r2SCAN run on amorphous multicomponent oxide with In, Ga and Zn cations in a mole ratio of 1:1:2, 16 O atoms (those within 4 Å of the defect) at an O vacancy holding two H (charge 0; as two H on metals; the missing O was bonded to 1 In, 1 Ga and 2 Zn; nearest metals In at 1.9 Å, Zn at 2.4 Å, Zn at 2.4 Å, Ga at 2.7 Å and Zn at 3.4 Å) (remark: not checked against measurements; a learned potential made the glass; includes a lasting rearrangement of the glass) finished: average initial-state O 1s core-level binding energy shift relative to the same atoms in the defect-free structure = 0.01 eV
r2SCAN run on low-density amorphous InGaZnO₄ (4.75 g/cm³), 11 O atoms (those within 4 Å of the defect) at an O vacancy holding one H (charge +1; as H on metal; the missing O was bonded to 1 In and 3 Zn; nearest metals Zn at 1.9 Å, In at 1.9 Å, Zn at 2.0 Å, Zn at 3.1 Å and Zn at 3.2 Å) (remark: not checked against measurements; a learned potential made the glass; without the cell's charged background, about 0.2 eV higher per unit of positive charge) finished: average initial-state O 1s core-level binding energy shift relative to the same atoms in the defect-free structure = 0.03 eV